Calculated properties

compound & space group & system & method & remark & result \\
\hline
Si3N4 & P63/m & P migration by the interstitial mechanism, β-phase, charge -1 & DFT-r2SCAN & - & migration barrier along [0 0 1] 0.71 eV; migration barrier ΔE$_{m}$ in all three dimensions (upper limit) 3.29 eV \\
thoreaulite (O$_{6}$SnTa$_{2}$) & - & O vacancy (Va$_{\mathrm{O}}$) diffusion, ion charge: -2, path: the easiest & r²SCAN on a learned potential's paths & - & E$_{m}$ 1.10 eV \\
wurtzite OZn & - & migration of the Ge interstitial, +4 charge state & DFT-HSE06 & In r2SCAN a form with the displaced host atom further from the guest, or the host further rearranged, lies up to 0.5 eV below the lowest compact form & migration barrier in the (0 0 1) plane 1.65 eV \\
bixbyite In$_{2}$O$_{3}$ & - & vacancy-assisted diffusion of substitutional Mg on In sites, -4 charge state & RPA+ on r²SCAN's orbitals & The guest and the vacancy have formal charges of one sign, so they may repel, and be kept together only by the definition; this method missed its lab check & E$_{m}$ (3D) 2.01 eV \\
zinc-blende CdTe & - & migration of the Sn interstitial, +2 charge state & RPA+ on r²SCAN's orbitals & this method missed its lab check & E$_{m}$ (3D) 0.81 eV \\
diamond-cubic C & - & migration of the Cl interstitial, +1 charge state & RPA+ on r²SCAN's orbitals & not checked against measurements & E$_{m}$ (3D) 0.87 eV \\
Si & - & Sn migration by the vacancy mechanism, diamond-cubic, on Si's site, paired with a vacancy of Si, charge 0 & RPA+ on HSE06's orbitals & In r2SCAN, at the lowest form, the triplet lies only +0.04 eV from the closed shell before it relaxes, and it has a path only in the smaller cell; The program warned of gap_may_close; this method missed its lab check & E$_{m}$ (3D) 1.58 eV \\
VO2(M1) & P21/c & O migration by the vacancy mechanism, charge: -2, path: the easiest & r²SCAN+U on a learned potential's paths & - & E$_{m}$ 0.60 eV \\
HfSiO4 & I41/amd & Au migration by the interstitial mechanism, zircon-type, charge -1 & DFT-HSE06 & - & migration barrier along [0 0 1] 0.52 eV \\
AlN & P63mc & O migration by the interstitial mechanism, wurtzite, charge 0 & DFT-r2SCAN & - & E$_{m}$ (3D) 1.76 eV \\
BBaBiSe$_{4}$ & C2/m, No. 12 & Ba vacancy (Va$_{\mathrm{Ba}}$) diffusion, ion charge: 2, path: the easiest & r²SCAN+rVV10 on a learned potential's paths & - & E$_{m}$ 0.95 eV \\
α-quartz O$_{2}$Si & - & migration of the H interstitial, +1 charge state & DFT-HSE06 & - & migration barrier along [0 0 1] 0.31 eV \\
monoclinic O$_{2}$Zr & - & vacancy-assisted diffusion of substitutional F on O sites, +3 charge state & RPA+ on HSE06's orbitals & The guest and the vacancy have formal charges of one sign, so they may repel, and be kept together only by the definition; this method missed its lab check & migration barrier in the (1 0 0) plane 1.30 eV \\
rutile GeO$_{2}$ & - & migration of the He interstitial, neutral & DFT-HSE06 & - & migration barrier along [0 0 1] 0.15 eV \\
ordered zinc-blende As$_{2}$GaIn & - & migration of the Pt interstitial, +1 charge state, unpaired electrons: 1 & DFT-HSE06 & The search reached its limit of time before it had tried every likely hop, so a lower path is likelier than usual & energy barrier for migration in at least the [1 $\bar{1}$ 0] direction 0.71 eV \\
polar orthorhombic HfO$_{2}$ & - & migration of the vanadium interstitial, +2 charge state, unpaired electrons: 3 & DFT-r2SCAN & r2SCAN's barrier changed by +0.32 eV from the smaller supercell to the larger, so it may not be converged in the cell's size; this method missed its lab check & migration barrier along [0 0 1] 2.95 eV \\
SiC & - & Cl migration by the interstitial mechanism, 4H, charge +1 & RPA+ on r²SCAN's orbitals & this method missed its lab check & migration barrier in the (0 0 1) plane 2.05 eV \\
fcc Cu & - & migration of the H interstitial & DFT-r2SCAN & - & E$_{m}$ (3D) 0.35 eV \\
corundum Al$_{2}$O$_{3}$ & - & migration of the N interstitial, +3 charge state & DFT-HSE06 & r2SCAN's barrier changed by +0.36 eV from the smaller supercell to the larger, so it may not be converged in the cell's size; r2SCAN's value in the smaller cell, where this and the later corrections are taken, differs from the larger cell's by 0.36 eV; this method missed its lab check & E$_{m}$ (3D) 3.32 eV \\
bixbyite O$_{3}$Y$_{2}$ & - & O vacancy (Va$_{\mathrm{O}}$) diffusion, +2 charge state & RPA+ on HSE06's orbitals & not checked against measurements & migration barrier for a nearest-neighbor hop of 2.92 Å 1.02 eV \\
TiO2 & I41/amd & Au migration by the interstitial mechanism, anatase, charge +1 & DFT-HSE06 & - & E$_{m}$ (3D) 1.07 eV \\
WC-type NTa & - & vacancy-assisted diffusion of substitutional Ag on Ta sites & DFT-r2SCAN & - & migration barrier in the (0 0 1) plane 3.12 eV; max. E$_{TS}$ over solute jumps 1.62 eV; migration barrier ΔE$_{m}$ in all three dimensions (upper limit) 4.50 eV \\
FeO$_{6}$Sr$_{2}$W & P2$_{1}$/c, No. 14 & O vacancy (Va$_{\mathrm{O}}$) diffusion, ion charge: -2, path: the easiest & r²SCAN+U on a learned potential's paths & - & E$_{m}$ 1.07 eV \\
CdGa2SnAs4 & I-42m & Cd migration by the interstitial mechanism, charge: 2, path: the easiest & HSE06 on a learned potential's paths & - & E$_{m}$ 0.49 eV \\
antiperovskite CFe$_{3}$Sn & - & migration of the C interstitial, path: the easiest & r²SCAN on a learned potential's paths & - & E$_{m}$ 1.04 eV \\
BAs & - & Ru migration by the interstitial mechanism, zinc-blende, charge 0, unpaired electrons: 2 & RPA+ on r²SCAN's orbitals & this method missed its lab check & E$_{m}$ (3D) 2.08 eV \\
β-Ga$_{2}$O$_{3}$ & - & migration of the Br interstitial, +1 charge state & RPA+ on r²SCAN's orbitals & this method missed its lab check & migration barrier along [0 1 0] 0.19 eV \\
zinc-blende AlAs & - & migration of the In interstitial, +3 charge state & RPA+ on r²SCAN's orbitals & - & E$_{m}$ (3D) 1.52 eV \\
zinc-blende AsGa & - & vacancy-assisted diffusion of substitutional P on As sites, +1 charge state & DFT-HSE06 & this method missed its lab check & E$_{m}$ (3D) 2.57 eV \\
Sr3Al2As4 & C2/c & As migration by the vacancy mechanism, charge: -3, path: the easiest & HSE06 on a learned potential's paths & - & E$_{m}$ 0.90 eV \\
zinc-blende BN & - & migration of the Pd interstitial, +2 charge state, unpaired electrons: 2 & DFT-HSE06 & If the spin changes on the way, to 0 unpaired electrons, the barrier in r2SCAN could be as low as 2.29 eV; In HSE06 the form with 0 unpaired electrons is 0.10 eV lower, and its own barrier is 2.36 eV & E$_{m}$ (3D) 2.41 eV \\
Sc2O3 & - & Ni migration by the interstitial mechanism, bixbyite, charge 0 & DFT-r2SCAN & this method missed its lab check & E$_{m}$ (3D) 0.81 eV \\